transition-state theory on RPBE//r2SCAN+rVV10 predicts that the reaction GeH4(g) + Cl* → H* + GeH3Cl(g) (exchange with a surface group; the two bonds swap partners) at a surface Si atom on Si(001)-(2×1)-Cl surface, one Ge atom located just below the surface reaction site (2.36 nm² supercell) (remark: not checked against measurements) has a log10 of the reaction rate per free site in s⁻¹ from the gas at 1 Torr and 400 °C of -13.9, a log10 of the reaction rate per free site in s⁻¹ from the gas at 1 Torr and 600 °C of -10.0, a log10 of the reaction rate per free site in s⁻¹ from the gas at 1 Torr and 800 °C of -7.5 and a log10 of the reaction rate per free site in s⁻¹ from the gas at 1 Torr and 1000 °C of -5.7.

HSE06 predicts that wurtzite GaN co-doped with Mg (12.5% of cation sites) and Hf (12.5% of cation sites) (no applied stress, one SQS realization with cell contents Ga36Mg6Hf6N48) (remark: not checked against measurements) has an a of 3.264 Å and a lattice constant c of 5.201 Å.

r2SCAN + T-matrix and Boltzmann transport gives a Zn substitutional (Zn_C) in cubic diamond (C) (q = +1, S = 3/2, without phonon–carrier scattering, n_def = 1×10²⁰ cm⁻³) (remark: this method missed its lab check on dopants that give free carriers; leaves out scattering by the defect's spin or reorientation) a phonon thermal conductivity at 300 K with mean free paths limited to 20 nm by boundary scattering of 63.5 W/(m·K), a phonon thermal conductivity at 300 K with mean free paths limited to 100 nm by boundary scattering of 175 W/(m·K) and a phonon thermal conductivity at 300 K with mean free paths limited to 1000 nm by boundary scattering of 339 W/(m·K).

r2SCAN predicts that an O atom (bonded to 2 In, 1 Ga and 1 Zn; to 2 In and 1 Ga without the defect; 3.14 Å from the defect) at interstitial H (charge -1; as H on metal; nearest metals Zn at 1.6 Å, Ga at 1.8 Å, In at 3.1 Å, Ga at 3.2 Å and Ga at 3.2 Å) in amorphous In-Ga-Zn-O (In:Ga:Zn = 1:2:1) (remark: not checked against measurements; a learned potential made the glass; usually not the lowest form at this charge; without the cell's charged background, about 0.2 eV higher per unit of positive charge; with the core hole its sign may differ) has an O 1s binding energy shift in the initial-state approximation, relative to the O mean in the pristine film of -0.14 eV and an initial-state chemical shift of the O 1s XPS binding energy from the same atom's defect-free value of 0.51 eV.